First-principles data

compound & symmetry & system & method & remark & result \\
\hline
Ir adatom on fcc Ir(100) & - & extended 175-site supercell, bulk-truncated surface & RPBE & not checked against measurements & formation energy E$_{f}$, bulk reference 0.65 eV \\
pre-reaction complex of the gas-phase oxidative addition IrH(CO)$_{3}$ + NH$_{3}$ → IrH$_{2}$(NH$_{2}$)(CO)$_{3}$ & - & spin multiplicity 1 & PW6B95-D3(BJ)//ωB97X-D3(BJ) & not checked against measurements & 298 K enthalpy referenced to the isolated reactants -27.9 kJ mol⁻¹ \\
rutile stannic oxide & - & rhenium-on-tin substitution & DD-RSH-CAM & - & emission linewidth at 300 K for hole capture by the +1 charge state 0.67 eV \\
Si–Pb pair (neutral atoms, isolated) & - & state: lowest found, energy reference: free atoms & scalar-relativistic ωB97M-V & not checked against measurements & interatomic potential energy U(r) at r = 0.25 Å 10676.9 eV; interatomic potential energy U(r) at r = 0.3 Å 6863.6 eV; interatomic potential energy U(r) at r = 0.35 Å 4640.8 eV; interatomic potential energy U(r) at r = 0.4 Å 3245.0 eV; interatomic potential energy U(r) at r = 0.45 Å 2317.3 eV; interatomic potential energy U(r) at r = 0.5 Å 1688.8 eV \\
one Ta atom on a free-standing 1H-MoS$_{2}$ sheet with an isolated Mo vacancy & - & - & r2SCAN+rVV10 & not checked against measurements; the atom falls into the opening, which then holds it; leaving the opening costs more & penetration barrier through the sheet from the landing site 0.00 eV \\
β-Si$_{3}$N$_{4}$ (0001) facet functionalized with NH$_{2}$ at 6.0/nm² and NH at 6.0/nm² & - & surface N atom (bonded to H and Si, and to Si of the adsorbate; donating an H bond to N; level with the adsorbate-free surface's top heavy atom) beside the adsorbed product of the step N-H* + N-SiH3* → (N)2SiH2* + H2 (earlier: SiH3(NiPr2) binds at N-H and loses NiPr2 as HNiPr2), areal coverage of 0.67 per square nanometer & r2SCAN ΔSCF on r2SCAN+rVV10 geometries & its lab check passed, but had no case like this; the product may have lower forms & N 1s core-level binding energy (CLBE, from the surface's pre-adsorption vacuum level, aligned to one measured peak) 401.15 eV; nitrogen 1s core-electron binding energy shift (ΔCEBE) from the same level in the substrate 0.73 eV; N 1s BE shift from the substrate line (initial-state part only) 0.20 eV; N 1s XPS shift due to final-state effects, measured from the substrate's own peak 0.53 eV \\
the gas-phase ion-pair formation e⁻ + Sn(allyl)Me3 → SnMe3⁺ + allyl⁻ + e⁻ & - & - & r2SCAN-D4//ωB97X-D3(BJ) & not checked against measurements & thermodynamic threshold energy at 0 K 8.08 eV \\
Pca21-phase ZrO$_{2}$ doped with 12.5% Al and 6.25% Ti (cation-site basis) and containing 3.12% compensating O vacancies (O-site basis) & - & cell and ions relaxed to zero stress, single Zr$_{26}$Al$_{4}$Ti$_{2}$O$_{62}$ SQS cell, single-domain state, 1 along the long axis, 3 along P measured from the fluorite phase & r2SCAN & not checked against measurements & d33,f (clamped film, along c) -6.06 pm/V \\
quartz (SiO$_{2}$) & P3$_{2}$21, #154 & H$_{\mathrm{i}}$-V$_{\mathrm{O}}$ complex, most favourable atomic arrangement for each defect charge & HSE06 & not checked against measurements & algebraically smallest eigenvalue of P$_{ij}$, the elastic dipole tensor, in the -1 charge state with E$_{F}$ at the valence-band edge (positive if the crystal expands) -3.5 eV; elastic dipole P$_{mid}$ (intermediate eigenvalue, positive for outward expansion of the crystal), charge -1, E$_{F}$ = VBM -2.6 eV; largest eigenvalue of the defect force-dipole tensor at charge -1, with the Fermi level at the valence band edge (positive when the defect expands the lattice) 3.1 eV \\
Cu–Br pair (neutral atoms, isolated) & - & state: lowest found, energy reference: free atoms & scalar-relativistic r2SCAN & not checked against measurements & interatomic potential energy U(r) at r = 1.2 Å 36.59 eV; interatomic potential energy U(r) at r = 1.3 Å 21.68 eV; interatomic potential energy U(r) at r = 1.4 Å 12.12 eV; interatomic potential energy U(r) at r = 1.5 Å 5.950 eV; interatomic potential energy U(r) at r = 1.6 Å 1.999 eV; interatomic potential energy U(r) at r = 1.8 Å -2.003 eV \\
the reaction CHC(C)O* + O* → CC(C)O* + OH* on Ru(10-15) & - & - & rev-vdW-DF2 & not checked against measurements & ΔE$_{rxn}$ (species adsorbed separately) 0.41 eV \\
clean Ru(0001) vs. hydroxylated m-ZrO$_{2}$(-111) with 4.5 bridging OH/nm² & - & initial uptake of bis(ethylcyclopentadienyl)ruthenium after the inhibitor 3-hexyne (100 Pa; a full layer wherever it stays), precursor pressure at the surface 10 Pa & transition-state theory on r2SCAN+rVV10 (no better than guessing on published processes) & this method missed its lab check on sticking probabilities; first steps on ideal surfaces, not a film's selectivity; this approach missed its lab check on selectivity; uptake on Ru(0001) is rough; uptake on ZrO2 is rough & log10[uptake rate on Ru(0001) / uptake rate on ZrO$_{2}$] at 150 °C -1.0; log10[uptake rate on Ru(0001) / uptake rate on ZrO$_{2}$] at 250 °C -0.7; log10[uptake rate on Ru(0001) / uptake rate on ZrO$_{2}$] at 350 °C -0.6 \\